First-principles data

| Formula | Space group | Functional | Result |
|---|---|---|---|
| Tb8Rh5C12 | C2/m, no. 12 | r2SCAN | 5d orbital population per Tb atom (occupied states) 1.9; normalized first moment of the occupied Tb 5d projected density of states about EF -3.50 eV; 4d orbital population per Rh atom (occupied states) 8.2; normalized first moment of the occupied Rh 4d projected density of states about EF -2.65 eV; 2p orbital population per C atom (occupied states) 3.1; normalized first moment of the occupied C 2p projected density of states about EF -5.19 eV |
| NaIrIO6 | P312, no. 149 | r2SCAN shifted to the HSE06 gap | refractive index for 589 nm light polarised normal to the c axis 2.27; refractive index nc at 589 nm 1.97 |
| EuInF6 | Fm-3m, no. 225 | r2SCAN | absolute difference between majority- and minority-spin VBM energies 1.67 eV; fully spin-polarised energy range at the bottom of the conduction band 3.72 eV |
| AgCr2Te4 | Fd-3m, no. 227 | r2SCAN+rVV10 | 4d orbital population per Ag atom (occupied states) 9.8; normalized first moment of the occupied Ag 4d projected density of states about EF -4.36 eV; 3d orbital population per Cr atom (occupied states) 4.9; normalized first moment of the occupied Cr 3d projected density of states about EF -1.97 eV; 5s orbital population per Te atom (occupied states) 1.8; normalized first moment of the occupied Te 5s projected density of states about EF -11.10 eV |
| TiFe2Pt | P4/mmm, no. 123 | r2SCAN | volume dependence of the magnetic moment, ∂ln m/∂ln V 1.02; bulk modulus of elasticity 183 GPa |
| RbSmS4 | P4/nbm, no. 125 | r2SCAN+rVV10 shifted to the HSE06 gap | RI (long-wavelength limit) 2.32; ion-clamped dielectric constant 5.37; real refractive index (589 nm) 2.44; zero-frequency electronic birefringence Δn(0) 0.308; birefringence value (Δn) at λ = 589 nm 0.363; lowest photon energy with direct absorption coefficient α_dir ≥ 1 μm⁻¹ 3.19 eV |
| Ru2TiGe | Fm-3m, no. 225 | HSE06 + SOC | me* (DOS) 1.0 m₀; 300 K effective density of conduction-band states NC 2.7e+19 per cm³; effective mass of a hole (m*h) 0.23 m₀; mdh* 0.40 m₀; VB effective density of states at 300 K 6.4e+18 per cm³ |
| Sr2Ag3Zn4Sn | P-4m2, no. 115 | r2SCAN | electronic density of states N(EF) with SO coupling 0.51 per eV per atom |